First-principles data

We ran ωB97X-D3(BJ) on gaseous Fe(OH)⁻ (quintet, anion of: hydroxoiron) and found that its Hirshfeld charge on the Fe atom is -0.58 e, its Hirshfeld charge on the hydroxo ligand is -0.42 e, its Hirshfeld spin population on the Fe atom is 3.88 and its Hirshfeld spin population on the hydroxo ligand is 0.12.
When gaseous Fe(CO)3 (name: tricarbonyliron) is calculated with ωB97X-D3(BJ), the Hirshfeld charge on the Fe atom is 0.08 e, the least positive Hirshfeld charge on one carbonyl ligand is -0.06 e, the most positive Hirshfeld charge on one carbonyl ligand is -0.01 e, the Hirshfeld spin population on the Fe atom is 1.91, the lowest Hirshfeld spin population on one carbonyl ligand is -0.08 and the highest Hirshfeld spin population on one carbonyl ligand is 0.08.
When gaseous FeO(OH)⁺ (quintet, cation of: hydroxooxoiron) is calculated with ωB97X-D3(BJ), the Hirshfeld charge on the Fe atom is 1.03 e, the Hirshfeld charge on the lone O on the central Fe is -0.10 e, the Hirshfeld charge on the hydroxo ligand is 0.07 e, the Hirshfeld spin population on the Fe atom is 3.17, the Hirshfeld spin population on the lone O on the central Fe is 0.57 and the Hirshfeld spin population on the hydroxo ligand is 0.26.
When gaseous Fe(CO)4(OH2)⁻ (doublet, in loosely held pieces, anion of: aquatetracarbonyliron) is calculated with ωB97X-D3(BJ), the Hirshfeld charge on the Fe atom is -0.15 e and the Hirshfeld spin population on the Fe atom is 0.82.
When gaseous Fe(acac)⁺ (quintet, cation of: (acetylacetonato)iron) is calculated with ωB97X-D3(BJ), the Hirshfeld charge on the Fe atom is 0.84 e, the Hirshfeld charge on the acetylacetonato ligand is 0.16 e, the Hirshfeld spin population on the Fe atom is 3.66 and the Hirshfeld spin population on the acetylacetonato ligand is 0.34.
When gaseous FeCl2(CO)2⁺ (sextet, cation of: dicarbonyldichloroiron) is calculated with ωB97X-D3(BJ) (remark: a ground state's spin is unsure), the Hirshfeld charge on the Fe atom is 0.50 e, the Hirshfeld charge on each Cl atom is -0.03 e, the Hirshfeld charge on each carbonyl ligand is 0.28 e, the Hirshfeld spin population on the Fe atom is 3.96, the Hirshfeld spin population on each Cl atom is 0.44 and the Hirshfeld spin population on each carbonyl ligand is 0.08.
When gaseous FeBr2⁻ (quartet, anion of: iron dibromide) is calculated with ωB97X-D3(BJ), the Hirshfeld charge on the Fe atom is -0.12 e, the Hirshfeld charge on each Br atom is -0.44 e, the Hirshfeld spin population on the Fe atom is 2.89 and the Hirshfeld spin population on each Br atom is 0.06.
We ran ωB97X-D3(BJ) on gaseous FeOCl (name: chlorooxoiron) (remark: a ground state's spin is unsure) and found that its Hirshfeld charge on the Fe atom is 0.65 e, its Hirshfeld charge on the O atom is -0.36 e, its Hirshfeld charge on the Cl atom is -0.29 e, its Hirshfeld spin population on the Fe atom is 4.04, its Hirshfeld spin population on the O atom is 0.86 and its Hirshfeld spin population on the Cl atom is 0.10.
We ran ωB97X-D3(BJ) on gaseous FeI2(CO)2⁺ (quartet, rearranged, cation of: dicarbonyldiiodoiron) and found that its Hirshfeld charge on the Fe atom is 0.27 e, its Hirshfeld charge on each I atom is 0.13 e, its Hirshfeld spin population on the Fe atom is 3.46 and its Hirshfeld spin population on each I atom is -0.28.
When gaseous FeCl(CO) (name: carbonylchloroiron) is calculated with ωB97X-D3(BJ), the Hirshfeld charge on the Fe atom is 0.36 e, the Hirshfeld charge on the Cl atom is -0.34 e, the Hirshfeld charge on the carbonyl ligand is -0.02 e, the Hirshfeld spin population on the Fe atom is 3.11, the Hirshfeld spin population on the Cl atom is 0.03 and the Hirshfeld spin population on the carbonyl ligand is -0.14.
When gaseous Fe(dmbd)(CO)2 (name: dicarbonyl(2,3-dimethylbutadiene)iron) is calculated with ωB97X-D3(BJ) (remark: a ground state's spin is unsure), the Hirshfeld charge on the Fe atom is 0.07 e, the Hirshfeld charge on the 2,3-dimethylbutadiene ligand is -0.07 e, the Hirshfeld charge on each carbonyl ligand is 0.00 e, the Hirshfeld spin population on the Fe atom is 2.00, the Hirshfeld spin population on the 2,3-dimethylbutadiene ligand is -0.10 and the lowest Hirshfeld spin population on one carbonyl ligand is 0.04.
We ran ωB97X-D3(BJ) on gaseous Fe(CO)4(SMe2) (name: tetracarbonyl(dimethyl sulfide)iron) and found that its Hirshfeld charge on the Fe atom is -0.11 e, its least positive Hirshfeld charge on one carbonyl ligand is -0.08 e, its most positive Hirshfeld charge on one carbonyl ligand is 0.01 e and its Hirshfeld charge on the dimethyl sulfide ligand is 0.31 e.
We ran ωB97X-D3(BJ) on gaseous Fe(CO)4(NH3)⁻ (doublet, in loosely held pieces, anion of: amminetetracarbonyliron) and found that its Hirshfeld charge on the Fe atom is -0.15 e and its Hirshfeld spin population on the Fe atom is 0.83.
We ran ωB97X-D3(BJ) on gaseous Fe(C4H6)(CO)3 (name: (butadiene)tricarbonyliron) and found that its Hirshfeld charge on the Fe atom is 0.00 e, its Hirshfeld charge on the butadiene ligand is -0.01 e, its least positive Hirshfeld charge on one carbonyl ligand is -0.01 e and its most positive Hirshfeld charge on one carbonyl ligand is 0.01 e.
We ran ωB97X-D3(BJ) on gaseous FeBr2(CO)4⁺ (doublet, cation of: dibromotetracarbonyliron) and found that its Hirshfeld charge on the Fe atom is 0.03 e, its Hirshfeld charge on each Br atom is 0.10 e, its least positive Hirshfeld charge on one carbonyl ligand is 0.19 e, its most positive Hirshfeld charge on one carbonyl ligand is 0.20 e, its Hirshfeld spin population on the Fe atom is 0.01 and its Hirshfeld spin population on each Br atom is 0.49.
We ran ωB97X-D3(BJ) on gaseous Fe(CO)(NO)⁺ (triplet, cation of: carbonyl(nitrosyl)iron) (remark: a ground state's spin is unsure) and found that its Hirshfeld charge on the Fe atom is 0.58 e, its Hirshfeld charge on the carbonyl ligand is 0.28 e, its Hirshfeld charge on the nitrosyl ligand is 0.14 e, its Hirshfeld spin population on the Fe atom is 2.95, its Hirshfeld spin population on the carbonyl ligand is 0.04 and its Hirshfeld spin population on the nitrosyl ligand is -0.98.
When gaseous Fe(C4H6)(CO)2 (name: (butadiene)dicarbonyliron) is calculated with ωB97X-D3(BJ) (remark: a ground state's spin is unsure), the Hirshfeld charge on the Fe atom is 0.07 e, the Hirshfeld charge on the butadiene ligand is -0.09 e, the least positive Hirshfeld charge on one carbonyl ligand is 0.00 e, the most positive Hirshfeld charge on one carbonyl ligand is 0.01 e, the Hirshfeld spin population on the Fe atom is 2.02 and the Hirshfeld spin population on the butadiene ligand is -0.11.